{"formula": "LiTaO2", "sg": "#194", "xc": "r²SCAN", "theoretical direct gap Eg^dir [eV]": 2.13}
{"formula": "Lu2MnTiO6", "sg": "P21/c", "xc": "HSE", "theoretical direct gap Eg^dir [eV]": 3.35, "density ρ [g/cm3]": 7.99, "E_hull (compound itself excluded from the hull) [meV atom⁻¹]": 28}
{"formula": "Sr3Hf2O7", "sg": "#68", "xc": "HSE", "theoretical direct gap Eg^dir [eV]": 5.73}
{"formula": "Mg(ClO4)2·2H2O", "sg": "#12", "xc": "HSE", "theoretical direct gap Eg^dir [eV]": 7.86}